{"compound": "Cr0.5Sc0.5N", "space_group": "Fm-3m", "system": "random-alloy phase", "method": "hybrid DFT (HSE06)", "calculated band-gap energy [eV]": 1.80}
{"compound": "CY3", "space_group": "Immm", "method": "r2SCAN+rVV10", "calculated band-gap energy [eV]": 0.00}
{"compound": "Hf5MgN6", "space_group": "C2/m", "method": "DFT (r2SCAN)", "calculated band-gap energy [eV]": 0.00}
{"compound": "AcKS3Sn", "space_group": "P21/m", "method": "r2SCAN+rVV10", "calculated band-gap energy [eV]": 1.42}
{"compound": "La3Ir0.25Sb0.75O7", "space_group": "Cmcm", "system": "random-alloy phase", "method": "hybrid DFT (HSE06)", "calculated band-gap energy [eV]": 1.92}
{"compound": "Sn0.367Zn0.633O", "space_group": "P63mc", "system": "random-alloy phase", "method": "hybrid DFT (HSE06)", "remark": "The cell didn't keep the structure that is given, since its atoms moved up to 1.8 Å from their sites, the atoms of one kind of site moved 0.42 Å together and it was strained by 6%, so its values are those of a distorted form", "calculated band-gap energy [eV]": 1.90}
{"compound": "SrHf0.375Sn0.625O3", "space_group": "I4/mcm", "system": "random alloy", "method": "hybrid DFT (HSE06)", "remark": "The cell didn't keep the structure that is given, since the atoms of one kind of site moved 0.32 Å together, so its values are those of a distorted form", "calculated band-gap energy [eV]": 4.60}
{"compound": "BiHf", "space_group": "Pmmn", "method": "r2SCAN+rVV10", "calculated band-gap energy [eV]": 0.00}
{"compound": "CuSc0.367Al0.633O2", "space_group": "R-3m", "system": "random-alloy phase", "method": "hybrid DFT (HSE06)", "calculated band-gap energy [eV]": 3.57}
{"compound": "Bi5Cu4S10", "space_group": "C2/m", "method": "DFT (r2SCAN)", "calculated band-gap energy [eV]": 0.00}
{"compound": "Sc2Te1.5S1.5", "space_group": "Fddd", "system": "random-alloy phase", "method": "hybrid DFT (HSE06)", "calculated band-gap energy [eV]": 0.90}
{"compound": "Na2SeI6", "space_group": "R-3", "method": "r2SCAN+rVV10", "calculated band-gap energy [eV]": 1.86}
{"compound": "Sc2Te1.5Se1.5", "space_group": "Fddd", "system": "random-alloy phase", "method": "hybrid DFT (HSE06)", "calculated band-gap energy [eV]": 0.86}
{"compound": "Sr2V0.5Mn0.5O4", "space_group": "I4/mmm", "system": "random-alloy phase", "method": "hybrid DFT (HSE06)", "calculated band-gap energy [eV]": 1.75}
{"compound": "V2.5Ti1.5O7", "space_group": "P1", "system": "random-alloy phase", "method": "hybrid DFT (HSE06)", "calculated band-gap energy [eV]": 1.60}
{"compound": "ZnGe0.5Sn0.5P2", "space_group": "I-42d", "system": "random-alloy phase", "method": "hybrid DFT (HSE06)", "calculated band-gap energy [eV]": 1.85}
{"compound": "GdOAt", "space_group": "P4/nmm", "method": "r2SCAN+rVV10", "calculated band-gap energy [eV]": 2.95}
{"compound": "Cd0.367Mg0.633CN2", "space_group": "R-3m", "system": "random alloy", "method": "hybrid DFT (HSE06)", "calculated band-gap energy [eV]": 4.22}
{"compound": "Sb0.125Y1.875O3", "space_group": "Ia-3", "system": "random-alloy phase", "method": "hybrid DFT (HSE06)", "calculated band-gap energy [eV]": 4.00}
{"compound": "MgGe0.25Si0.75N2", "space_group": "Pna21", "system": "random-alloy phase", "method": "hybrid DFT (HSE06)", "calculated band-gap energy [eV]": 5.18}
{"compound": "WS0.133Te1.867", "space_group": "P63/mmc", "system": "random-alloy phase", "method": "hybrid DFT (HSE06)", "calculated band-gap energy [eV]": 1.28}
{"compound": "MoTe1.767Se0.233", "space_group": "P63/mmc", "system": "random-alloy phase", "method": "hybrid DFT (HSE06)", "calculated band-gap energy [eV]": 1.23}
{"compound": "Ba0.5Sr0.5WO4", "space_group": "I41/a", "system": "random-alloy phase", "method": "hybrid DFT (HSE06)", "calculated band-gap energy [eV]": 6.22}
{"compound": "Al0.077B0.923As", "space_group": "F-43m", "system": "random-alloy phase", "method": "hybrid DFT (HSE06)", "calculated band-gap energy [eV]": 1.77}